Simulation summary

C (space group Fd-3m), interstitial Al, with the pure elements as reservoirs; r²SCAN with HSE06 band edges (remark: a lower state may be missing; not converged with the cell's size; not checked against measurements); formation energy with Fermi level in mid gap 17.60 eV; most stable charge with Fermi level in mid gap -1 e
isolated slab with 8 metal-atom layers built from bulk ferroelectric Pca21 ZrO2 in the (110) orientation, polar c axis, 3 NH substituting for O per face in a 37 Å² surface cell; r²SCAN+rVV10 (remark: not checked against measurements; sensitive to the arrangement of H); mean bond length of NH bound to 3 cations (at the face with the lower vacuum level) 2.27 Å; mean Bader charge of NH bound to 3 cations (at the face with the lower vacuum level) -1.22 e; mean bond length of NH2 bound to 2 cations (at the face with the lower vacuum level) 2.44 Å; mean Bader charge of NH2 bound to 2 cations (at the face with the lower vacuum level) -0.69 e; mean bond length of O bound to 3 cations (at the face with the lower vacuum level) 2.14 Å; mean Bader charge of O bound to 3 cations (at the face with the lower vacuum level) -1.33 e
the gas-phase dissociative ionization e⁻ + Si(OMe)3(O2CH) → Si(OMe)2(O2CH) + OCH3⁺ (rearranged) + 2 e⁻; r²SCAN-D4//ωB97X-D3(BJ) (remark: not checked against measurements); thermochemical threshold energy at 0 K 12.13 eV
amorphous Al2O3 on an amorphous InGaZn4O7 substrate, O atom (bonded to 3 Al at 1.81 to 2.02 Å; 4.3 Å from the defect's centre; 5.2 Å into the amorphous Al2O3 from the interface) at an O vacancy (charge +2; 5.1 Å into the amorphous Al2O3 from the interface) in a stack; PBEsol ΔSCF on HSE06 geometries (remark: atoms' shifts narrowly missed their lab check; one small model of the interface; includes a wider rearrangement of the stack); core-level O 1s binding-energy shift (relative to the same atom without the defect) 0.69 eV; initial-state part of the O 1s shift (relative to the same atom without the defect) 0.66 eV; final-state (screening) part of the O 1s shift (relative to the same atom without the defect) 0.03 eV
an adlayer of NH2 on Si-terminated PtSi(011) (axes b < a < c), 1.58 nm² cell; rev-vdW-DF2 (remark: not checked against measurements; the surface itself rearranges; at best metastable in rev-vdW-DF2; may be far too high, as forms that rebuild the surface were set aside); mean formation energy per adsorbate (12.7 per nm², against NH3(g) and H2(g)) -0.13 eV; mean formation energy per adsorbate (13.3 per nm², against NH3(g) and H2(g)) 0.07 eV
α-quartz SiO2 (space group No. 154), C substitutional on O neighboring a Sn substitutional on Si, C1 geometry, q = -1; PBEsol at r²SCAN's lattice; bond length C-Si (at the defect) 1.797 Å
O adsorbed on clean Ge(100)-p(2×2) with tilted dimers, 0.8 atoms/nm², reaction O(g) → O(surface), cell area 1.28 nm²; rev-vdW-DF2//r²SCAN+rVV10 (remark: r2SCAN+rVV10 missed its lab check on metals; a rebuilt layer, which a real surface needn't reach); mean reaction energy (from zero up to this coverage) -5.53 eV
fluorinated β-Ga2O3(010), with 11.6 F per nm², reaction Ga* + 3 F* + 3 H2(g) → Ga vacancy + GaH3(g) + 3 HF(g) at a top Ga atom (originally bonded to 3 F and 2 O), 1.37 nm² cell; rev-vdW-DF2//r²SCAN+rVV10 (remark: r2SCAN+rVV10 missed its lab check on which materials etch; the surface is metastable, as it has a lower form); overall reaction energy per atom removed 5.83 eV
pristine Ru(0001), reaction Ru(tmm)(CO)3 → C7H5O3Ru* + H* (by C-H scission; Ru(tmm)(CO)3 = tricarbonyl(trimethylenemethane)ruthenium) at a full inhibitor layer of ethanethiol (bound by EtSH → C2H5S* + ½ H2; 6.3 per nm²), supercell area of 1.57 nm²; r²SCAN+rVV10 (remark: not checked against measurements; a higher saddle may lie on the way; the inhibitors move aside, over an unknown barrier); transition-state energy (relative to the separated reactants) 2.58 eV; activation barrier (from the adsorbed state) 3.01 eV; shift of the transition-state energy by the inhibitor (inhibited less uninhibited surface, each at its best site) 6.21 eV
(111)-oriented silicon in which every top surface atom carries one H atom, etch step (*Si)GeI3 → *SiI + GeI2(g) (GeI2 leaving), in-plane cell area of 1.15 nm²; HSE06-D3(BJ)//r²SCAN+rVV10 with a ωB97M-V cluster correction (remark: r2SCAN+rVV10 missed its lab check on barriers); activation barrier 1.12 eV
(21-30) 180° domain wall in wurtzite AlP, kinked IDB*, kink spacing 2½ cells, migrating by kink motion, +3% biaxial strain perpendicular to the polar axis; LDA on r²SCAN+rVV10 geometries (remark: not checked against measurements); wall energy 188.6 mJ/m²; barrier for the whole wall to move one step 131.7 mJ/m²
Ge(100)-(2×1):H with one H per dimer atom versus amorphous SiO2 with 4.1 OH nm⁻², initial uptake of BCl3 with no inhibitor, under 10 Pa of precursor; transition-state theory on HSE06-D3(BJ)//r²SCAN+rVV10 (no better than guessing on published processes) (remark: r2SCAN+rVV10 missed its lab check on sticking probabilities; first steps on ideal surfaces, not a film's selectivity; one patch of a glass that a learned potential made; the limits are for a further step that takes 1 s or no time; the slab has a lower form; this approach missed its lab check on selectivity); lower limit of log10 of the uptake rate on H-terminated Ge over that on SiO2 (400 °C) -10.7; lower limit of log10 of the uptake rate on H-terminated Ge over that on SiO2 (500 °C) -9.3; lower limit of log10 of the uptake rate on H-terminated Ge over that on SiO2 (600 °C) -8.2; upper limit of log10 of the uptake rate on H-terminated Ge over that on SiO2 (400 °C) -4.0; upper limit of log10 of the uptake rate on H-terminated Ge over that on SiO2 (500 °C) -3.4; upper limit of log10 of the uptake rate on H-terminated Ge over that on SiO2 (600 °C) -3.0
InGaZnO4 with an amorphous structure, O atom (of a hydroxyl; neighbours Ga at 1.89 Å (which has 4 O), Zn at 2.03 Å (4 O); H at 0.984 Å; 0.98 Å from the defect) at interstitial H (charge +1; as a hydroxyl; nearest metals Ga at 2.3 Å, Ga at 2.4 Å, Zn at 2.6 Å, Zn at 2.6 Å and Ga at 2.9 Å); r²SCAN ΔSCF (remark: a learned potential made the glass; without the cell's charged background, about 0.2 eV higher per unit of positive charge); core-level O 1s binding-energy shift (relative to its element's mean in the defect-free film) 1.46 eV
twinned bicrystal of MnP-type NiSi with boron in the interstices of its (011) twin boundary, number of solute atoms per unit GB area = 1.51 nm⁻²; PBEsol (remark: not checked against measurements); segregation energy from the same sort of site in bulk NiSi (negative if bound) (most stable site) -0.37 eV
Bi-substituted 4H-SiC (P63mc, 6.25% of C atoms replaced, dopant density 3.0×10²¹ cm⁻³), periodically repeated neutral dopants, h site coordinated by 4 Si, r2SCAN lattice constants of the pristine host, site symmetry 3m, no SOC; TASK on r²SCAN geometries (remark: not checked against measurements; another form is close in energy, and other methods may prefer it; the conduction band edge is ill-defined); shift on doping of the lowest level into which the conduction band edge splits (minority spin) -3.179 eV; spectral weight of the lowest level into which the conduction band edge splits (minority spin) 8 %; shift on doping of the second-lowest level into which the conduction band edge splits (minority spin) -0.430 eV; spectral weight of the second-lowest level into which the conduction band edge splits (minority spin) 24 %; shift on doping of the third-lowest level into which the conduction band edge splits (minority spin) 0.247 eV; spectral weight of the third-lowest level into which the conduction band edge splits (minority spin) 28 %
reaction Ni(acac)2* → Ni(CH3C(O)CC(CH3)O)(acac)* + H* on Al/Ni-terminated NiAl(110) precovered with 1.2 acac per nm², 1.64 nm² cell, acac: acetylacetonate; harmonic transition-state theory on RPBE//rev-vdW-DF2 (remark: may be too fast, as any rise to the separated fragments isn't counted; the reactant is unbound in this method, so this means little); log10 of the forward rate constant in s⁻¹ (200 °C) -5.7; log10 of the forward rate constant in s⁻¹ (300 °C) -2.8; log10 of the forward rate constant in s⁻¹ (400 °C) -0.8
bare W(110) surface, surface W atom (bonded to 10 W, and to O of the adsorbate; 0.1 Å above the adsorbate-free surface's top heavy atom; one of 2 alike) beside intact adsorbed CO2, surface concentration Γ = 0.88 nm⁻²; r²SCAN+rVV10 (remark: at best metastable, as a reacted form is lower); shortest bond length W-W 2.70 Å; longest bond length W-W 3.20 Å; bond length W-O (to the adsorbate) 2.26 Å
reaction of H3PO4 with In(OH)2(H2O)–OIn(OH)2(H2O) (model compound for In2O3) that cleaves the In–O linkage in aqueous solution, plus 3 explicit H2O, etchant conc. 1 M, route beginning with attachment of the incoming group to the metal; r²SCAN-D4/SMD//B3LYP-D4 (remark: this method missed its lab check; the metal has fewer neighbors than in many solids, so may react far more easily than its film; the metal may hold too few waters; ωB97M-V's barriers on metals are below measured ones; forms with a further bridge, which can be much lower, were left out); Gibbs energy barrier at 25 °C (largest rise from the reactants or any minimum reached first) 31.7 kJ/mol; log10 of the Eyring rate per bond in s⁻¹ (25 °C, 1 mol/L of etchant) 7.2
decomposition of surface-bound IrF6 to surface-bound IrF5 and fluorine adatom on Ir(211); rev-vdW-DF2 (remark: this method puts whole depositions too far uphill); reaction energy (each species adsorbed separately) -1.56 eV
gas-phase reaction WO3 → WO2 + O; a collision-limit estimate on ωB97M(2)//PBE0-D3(BJ) (remark: not checked against measurements); log10 of an upper bound on the high-pressure rate constant in s⁻¹ (200 °C) -48.0; log10 of an upper bound on the high-pressure rate constant in s⁻¹ (300 °C) -36.6; log10 of an upper bound on the high-pressure rate constant in s⁻¹ (400 °C) -28.6
monoclinic (P21/c) ZrO2 with Y on 6.25% of the cation sites, Ti on 3.12% of the cation sites and compensating vacancies on 1.56% of the O sites, stress-free, one quasi-random Zr29Y2TiO63 cell; r²SCAN+rVV10; monoclinic angle 99.2 degrees; volume per cation site 35.29 Å³
Ag3Sb (space group Pmmn), r2SCAN structure, axes a < c < b; r²SCAN; ballistic conductance per area (across the (111) plane) 0.261 ×10¹⁵ S/m²
H_i defect in amorphous In-Ga-Zn oxide, cation ratio In:Ga:Zn = 1:3:2, charge -1, with H bonded to Ga at 1.88 Å, In at 1.89 Å, Zn at 1.96 Å, and 2.33 Å from the nearest O; r²SCAN (remark: a learned potential made the glass; this method's wavenumbers just missed their lab check); highest harmonic wavenumber of H 1430 cm-1; Bader charge of H -0.48 e
aqueous cleavage of the Sn-O bond of Sn(OH)3-OIn(OH)2(H2O) (a cluster model of an oxide of In, Ga, Zn or Sn, such as IGZO or ITO) by H2O2 (keeping its O-O bond), plus 3 explicit H2O, etchant conc. 1 M, route beginning with attachment of the incoming group to the metal; ωB97M-V/SMD//B3LYP-D4 (remark: this method missed its lab check; the metal has fewer neighbors than in many solids, so may react far more easily than its film; the metal may hold too few waters; ωB97M-V's barriers on metals are below measured ones; forms with a further bridge, which can be much lower, were left out); Gibbs energy barrier at 25 °C (largest rise from the reactants or any minimum reached first) 42.7 kJ/mol; log10 of the Eyring rate per bond in s⁻¹ (25 °C, 1 mol/L of etchant) 5.3
aqueous reaction of H3PO4 with Si(NHSiH3)(NH2)2–NH2 (a molecular model of silicon nitride) to cleave the Si–N linkage, 3 added explicit waters, c(etchant) = 1 mol/L, along the associative path; PBE0-D3(BJ)/SMD//B3LYP-D4 (remark: this method missed its lab check); Gibbs energy of the fourth transition state relative to the separated reactants (Si-O forms, 25 °C) -32.1 kJ/mol; Gibbs energy of the fourth intermediate relative to the separated reactants (adduct, 25 °C) -106.1 kJ/mol; Gibbs energy of the fifth transition state relative to the separated reactants (Si-N breaks, 25 °C) -65.1 kJ/mol; Gibbs energy of the product complex relative to the separated reactants (25 °C) -122.5 kJ/mol
Langmuir–Hinshelwood step IrCl* + H* → Ir* + HCl* on the Al/Ir-terminated (110) face of IrAl; harmonic transition-state theory on r²SCAN+rVV10//rev-vdW-DF2 (remark: the same calculation in rev-vdW-DF2 missed its lab check on barriers); log10 of the forward rate constant in s⁻¹ (200 °C, per site at unit coverages) -10.5; log10 of the forward rate constant in s⁻¹ (300 °C, per site at unit coverages) -6.3; log10 of the forward rate constant in s⁻¹ (400 °C, per site at unit coverages) -3.3; log10 of the backward rate constant in s⁻¹ (300 °C, per site at unit coverages) 12.0
a-SiN:H ([H] = 20 at.%, cell composition Si44N62H26), reaction Si-N + CH3OH → Si-OCH3 + H-N of one molecule with one Si-N bond, cleavage of one typical 1.74 Å bond between the attacked Si (bonded to 1 H, 3 N) and N (bonded to 3 Si, at 111° and 126° to the cleaved bond); PBE0-D3(BJ) on r²SCAN+rVV10 geometries (remark: the glass is a bond-switching model; the attacked bond doesn't fully break); calculated gap of the cell at Γ (at the transition state) 5.82 eV; calculated gap of the cell at Γ (in the product) 5.83 eV
Hf_Mo in MoSi2(10-11) (hexagonal, Si termination, site depth 1.7 Å); rev-vdW-DF2 (remark: this method missed its lab check on pure metals); substitution energy (Hf taken from solid Hf, Mo returned to solid Mo) -0.41 eV; segregation energy (from the like site 4.6 Å deep, negative if this site is favored) -0.57 eV
pristine Co(0001), MoO2Cl2 adsorbed on a full inhibitor layer of 3-hexyne (bound by hexyne → C6H9* + ½ H2; 3.4 per nm²), supercell area 1.47 nm², p_gas = 10 Pa; transition-state theory on rev-vdW-DF2//r²SCAN+rVV10 (remark: not checked against measurements; with estimated vibrations); log10 of the equilibrium fractional coverage by the intact molecule, ignoring reactions (400 °C) -11.2
amorphous Si36O75H6 cell representing SiO2 with one OH per six silicon atoms, reaction Si-O + H2 → Si-H + H-O of one molecule with one Si-O bond, at a typical Si–O–Si linkage of 134°, breaking bond 1.61 Å, target Si bonded to 4 O, leaving O to 2 Si; transition-state theory on r²SCAN+rVV10 (remark: not checked against measurements; the glass is a bond-switching model; no tunnelling or back reaction); log10 of the prefactor in s⁻¹ (including the zero-point term, 25 °C) 9.7; log10 of the rate constant in s⁻¹ (once the molecule is beside the bond, 400 °C) -10.6; log10 of the rate per bond in s⁻¹ (in equilibrium with the gas at 1 bar, 400 °C) -14.0; log10 of the prefactor in s⁻¹ (including the zero-point term, 400 °C) 9.9; log10 of the rate constant in s⁻¹ (once the molecule is beside the bond, 900 °C) -1.9; log10 of the rate per bond in s⁻¹ (in equilibrium with the gas at 1 bar, 900 °C) -5.3
amorphous HfO2 with 6.7×10¹⁴ OH/cm², reaction O-H* + PCl3 → O-PCl2* + HCl, supercell area of 1.19 nm²; r²SCAN+rVV10 (remark: one patch of a glass that a learned potential made; other bonds change too); Bader charge of the reacting H atom at the transition state 0.62 e; Bader charge of the reacting P atom at the transition state 1.54 e; Bader charge of the reacting Cl atom at the transition state -0.54 e
gas-phase reaction CH2CHI → C2H2 + HI; transition-state theory on ωB97M-V//PBE0-D3(BJ) with Lindemann falloff (remark: this method missed its lab check on main-group rates; spin-contaminated); log10 of the rate constant in s⁻¹ (300 °C, in 100 Pa of N2) -10.4